Q: What does DFT-r2SCAN give for oxygen vacancy (V_O) close to the interface between amorphous ZrO2 and amorphous Al2O3 (0.5 Å into the amorphous Al2O3 from interface 2, at a site bonded to 2 Al + 1 Zr) (remark: one site in one model; a nearby site is lower; a lower state of another sort isn't counted; a lower structure may be missing; the same calculation in HSE06 missed its lab check)?
A: The thermodynamic charge-state transition energy (+2/+1) measured from the valence band top of amorphous ZrO2 is 2.27 eV.

Task: estimate the PBEsol + SOC + Landauer transport result for Cu solute at the Ir Σ5(210)[001] STGB (fcc) (substituting for Ir, 1.21 solute atoms per nm²) (remark: the same calculation in r2SCAN missed its lab check on pure metals' clean boundaries; may not be converged).
Answer: solute contribution to the specific grain boundary resistance 0.11 fΩ m², RA 0.606 fΩ m², mean electron reflectivity 54.2 % and area-normalized Landauer conductance 0.8951 ×10¹⁵ S/m²

Q: What does HSE06 on r2SCAN geometries give for an O atom (bonded to 2 In, 1 Ga and 1 Zn; 2.80 Å from the defect) at an O vacancy (charge +2; the missing O was bonded to 3 In and 1 Zn; nearest metals Zn at 2.1 Å, In at 2.4 Å, In at 2.7 Å, In at 2.8 Å and Ga at 3.2 Å) in amorphous multicomponent oxide with In, Ga and Zn cations in a mole ratio of 4:1:1 (remark: such values missed their lab check; a learned potential made the glass; includes a lasting rearrangement of the glass; the sign means little, as η is near 1)?
A: The C_Q (e²qQ/h) of ¹⁷O is 2.15 MHz.

Q: What does HSE06 on r2SCAN+rVV10 geometries give for a free-standing (101) film of 8 cation layers cut from polar orthorhombic (Pca21) Hf0.5Zr0.5O2 (polar axis c, Hf and Zr in alternate planes, with 1 × (O replaced by N on the positive face and O replaced by F on the negative face) per 37 Å² cell) (remark: not checked against measurements; the k-mesh can miss a band edge)?
A: The bulk-referenced electron affinity (positive polarization face) is 1.90 eV and the electron affinity of the P− face measured from the bulk EC is 2.50 eV.

Q: What does transition-state theory on r2SCAN+rVV10 give for the reaction [C4H9S]* + HfI4 → I* + [C4H9S]HfI3 at a full inhibitor layer of butanethiol (bound by BuSH + OH* → C4H9S* + H2O; 3.3 per nm²), less one molecule per cell, on amorphous HfO2 with 6.7 OH per nm² (1.19 nm² cell, gas at 10 Pa) (remark: not checked against measurements; from a constrained structure, not a true saddle; in the adsorbed product the ligand only bridges to the surface; one patch of a glass that a learned potential made; with estimated vibrations)?
A: The log10 of the net rate per site in s⁻¹ at 150 °C, ignoring competing reactions is -0.2, the log10 of the net rate per site in s⁻¹ at 250 °C, ignoring competing reactions is 3.4 and the log10 of the net rate per site in s⁻¹ at 350 °C, ignoring competing reactions is 3.8.

Task: estimate the transition-state theory on r2SCAN+rVV10 result for the reaction SiH3Cl(g) → SiH3* + Cl* (dissociative adsorption) at two bonded surface atoms (bare Si and bare Si) on otherwise H-saturated Si(110) (1.25 nm² cell) (remark: this method missed its lab check on barriers).
Answer: log10 of the number of barrier crossings per second per free site from the gas at 1 Torr, 400 °C 3.0, log10 of the number of barrier crossings per second per free site from the gas at 1 Torr, 600 °C 2.8, log10 of the number of barrier crossings per second per free site from the gas at 1 Torr, 800 °C 2.6, log10 of the number of barrier crossings per second per free site from the gas at 1 Torr, 1000 °C 2.6, log10 of the rate constant in s⁻¹ from the adsorbed state at 400 °C 10.8 and log10 of the rate constant in s⁻¹ from the adsorbed state at 600 °C 11.0

Q: What does ωB97M-V//ωB97X-D3(BJ) give for gaseous PtCl3 (name: platinum trichloride) (remark: not checked against measurements)?
A: The vertical ionization potential is 10.54 eV, the IP_ad is 10.10 eV, the vertical EA is 4.08 eV, the electron affinity (adiabatic) is 4.27 eV and the VDE (anion) is 4.39 eV.

Task: estimate the DFT (LDA) result for w-Al0.67Sc0.33N with 2.08% As on the anion sublattice (stress-free, one quasi-random Al32Sc16N47As cell).
Answer: static dielectric tensor component ε11 = ε22 at constant strain (3 ∥ c) 10.16 and low-frequency dielectric constant for E ∥ c, clamped cell 14.26